Calculated properties

crystal	symmetry	system	theory	result
Al2Rb2Si3O10	Fdd2, no. 43	-	r2SCAN	largest longitudinal e 0.61 C/m²; largest longitudinal d 7.0 pC/N; size of hydrostatic d 7.8 pC/N; largest longitudinal g 102 mV m/N; largest thickness coupling k2 6.3 %; largest clamped film e31f 0.32 C/m²
BaGe2F6	C2/c, no. 15	holes	HSE06 + SOC	Seebeck coefficient at 300 K (doping 1e+18 per cm³) 613 μV/K; Seebeck coefficient at 300 K (doping 1e+19 per cm³) 415 μV/K; Seebeck coefficient at 300 K (doping 1e+20 per cm³) 223 μV/K; Seebeck coefficient at 300 K (doping 1e+21 per cm³) 67 μV/K
In2GeS	I-42d	-	HSE06 + SOC	undoped conductivity over relaxation time (600 K) 0.0091 ×10¹⁸ per Ω m s; undoped conductivity over relaxation time (900 K) 0.16 ×10¹⁸ per Ω m s
Mg3BaGeN4	Cm, no. 8	-	r2SCAN	rms displacement at 298 K (Ba, a) 0.083 Å; rms displacement at 298 K (Ba, b) 0.079 Å; rms displacement at 298 K (Ba, c) 0.085 Å; rms displacement at 298 K (Mg, a) 0.076 Å; rms displacement at 298 K (Mg, b) 0.070 Å; rms displacement at 298 K (Mg, c) 0.078 Å